DFT results

According to BLYP, the (100) surface of tetragonal Fe₄RhPd₄ (I4/mmm) (film 7.9 angstroms in thickness) has a work function of 4.1 eV.